Calculations on GaSnTe [R-3m] with vdW-DF3-opt1 yield a volume of 31.9 Å³/atom.

Calculations on the Al_Si defect (next to 3 Ge and 1 Si) in Ge2Si2Sn3 [P1] (1 in 8) with HSE06 yield a theoretical gap between filled and empty levels of 0.000 eV.

Calculations on a (110) slab of C3Ti2W2 [C2/m] (8.7 Å film) with HSE06 (remark: doubtful: it includes the strain energy of another functional's geometry) yield a surface energy of 3.25 J/m2.

Calculations on Ta substituting for Sn in rock-salt SnTe [Fm-3m] (1 in 16) with r2SCAN yield a net spin moment of the cell of 3 μB and a largest spin moment on one atom of 1.924 μB.

With r2SCAN, we obtain for the (100) surface of In4GaNAs4 [I-4] (4.5 Å film) a surface energy of 1.04 J/m2.

Calculations on HfNbTi2C4 [Cm] with r2SCAN+D3(BJ)-ATM yield a volume of 11.0 Å³/atom.

Calculations on the neutral V_Sc defect in Ag3Sc2 [I4/mmm] (25-atom cell) with LDA yield a density of states within about 0.4 eV of the Fermi level of 0.717 states/eV per atom.

With SCAN+rVV10, we obtain for a slab model of the (010) surface of LaPTe (about 8 Å thick (on the ordered crystal's own axes), with S for the outermost Te) an ionization energy of 4.04 eV.